{"formula": "SiC", "sg": "P42/mnm", "xc": "HSE06", "calculated minimum direct energy gap [eV]": 3.83, "calculated band gap in the presence of spin-orbit coupling [eV]": 2.96, "observed": "SiC (3C, F-43m): smallest direct gap = 6.0 eV (298 K); SiC (6H, P63mc): band gap = 3.0 eV (indirect)"}
{"formula": "PtBiSr2O6", "sg": "C2/m", "xc": "r²SCAN", "electron DOS effective mass [m0]": 11, "N_c at 300 K [cm^-3]": 9.1e+20, "splitting between the lowest CB and the next like-spin CB [eV]": 0.86, "hole effective mass [m0]": 2.5, "effective hole mass for density of states calculations [m0]": 5.6, "VB effective density of states at 300 K [cm^-3]": 3.3e+20}
{"formula": "Sr3Zn2Al4", "sg": "C2/m", "xc": "r²SCAN", "ε_1 at 633 nm": -2.8, "imaginary part of the dielectric function at 633 nm": 19}
{"formula": "HgK2SiTe4", "sg": "I-42m", "xc": "r2SCAN+rVV10", "electron effective mass m* [m0]": 0.33}
{"formula": "WCs2OF5", "sg": "I4mm", "xc": "r2SCAN+U shifted to the HSE06 gap", "RI (long-wavelength limit)": 1.57, "high-frequency dielectric constant": 2.47, "real part of the complex refractive index at 589 nm": 1.59, "static electronic birefringence": 0.111, "birefringence value (Δn) at λ = 589 nm": 0.123, "V-number": 48}
{"formula": "MgPdPtAg", "sg": "Pmmm", "xc": "r²SCAN", "remark": "metallic, and in good metals electrons carry most of the heat", "electron thermal conductivity k_e at 300 K (WF law) [W m-1 K-1]": 160, "ratio of bulk to shear moduli (K/G)": 2.69, "longitudinal speed of sound [km s⁻¹]": 4.31, "transverse sound velocity [km s⁻¹]": 2.15, "mean sound velocity v_m [km s⁻¹]": 2.41, "Debye temperature T_D [K]": 286, "minimum lattice contribution to the thermal conductivity [W m-1 K-1]": 0.76}
{"formula": "Na2CuBr4", "sg": "C2/m", "xc": "HSE06", "calculated band gap E_g [eV]": 2.23}
{"formula": "ZrMoB3", "sg": "Cmcm", "xc": "r²SCAN", "partial DOS of Zr 4d states at E_F per eV and Zr atom": 0.29, "partial DOS of Mo 4d states at E_F per eV and Mo atom": 0.67, "partial DOS of B 2p states at E_F per eV and B atom": 0.071}
{"formula": "GaNi2La6", "sg": "Immm", "xc": "r²SCAN", "occupation n_5d per La atom": 2.3, "centroid of the occupied La 5d PDOS (E_F = 0) [eV]": -1.53, "occupation n_4f per La atom": 0.2, "centroid of the occupied La 4f PDOS (E_F = 0) [eV]": -1.35, "occupation n_3d per Ni atom": 8.8, "centroid of the occupied Ni 3d PDOS (E_F = 0) [eV]": -2.26}
{"formula": "YPtGa4", "sg": "Cmcm", "xc": "r²SCAN", "worst-axis resistivity scaling figure of merit ρ_0 × λ [×10⁻¹⁶ Ω m²]": 26.4}
{"formula": "Cu2BaSb3", "sg": "I4/mmm", "xc": "r2SCAN+rVV10", "cell volume per atom [Å³ per atom]": 24.6}
{"formula": "GeTe2", "sg": "C2/c", "xc": "r2SCAN+rVV10", "mean Bader charge on germanium atoms [e]": 0.45, "mean Bader charge on tellurium atoms [e]": -0.22}
{"formula": "PaSc2IO8", "sg": "Cmmm", "xc": "r²SCAN", "electron DOS effective mass [m0]": 1.2, "N_c at 300 K [cm^-3]": 3.3e+19, "energy separation to the next conduction band [eV]": 0.24, "hole effective mass [m0]": 0.97, "effective hole mass for density of states calculations [m0]": 4.7, "VB effective density of states at 300 K [cm^-3]": 2.6e+20}
{"formula": "Sr3Al3Ge2SbO14", "sg": "P321", "xc": "r2SCAN shifted to the HSE06 gap", "absorption threshold for vertical transitions at α = 1 μm⁻¹ [eV]": 5.74, "calculated absorption onset energy minus bandgap [eV]": 0.27, "absorption threshold for vertical transitions at α = 10 μm⁻¹ [eV]": 6.49, "coefficient of direct absorption for 589 nm light [per μm]": 0.00, "theoretical maximum power conversion efficiency of a 0.5 μm thick solar cell from direct absorption [%]": 0.0}
{"formula": "HfRh2Ge", "sg": "Cmcm", "xc": "r²SCAN", "σ_abs/V for a small spherical nanoparticle in water at λ = 400–700 nm [μm²/μm³]": 11, "σ_abs/V for a small spherical nanoparticle in water at λ = 700–1350 nm [μm²/μm³]": 5.0}
{"formula": "Sn5TeSe4", "sg": "I4", "xc": "r2SCAN+rVV10", "V_zz(Te) [×10²¹ V/m²]": 1.72, "η of the EFG at Te": 0.00, "V_zz(Se) [×10²¹ V/m²]": -2.82, "η of the EFG at Se": 0.34}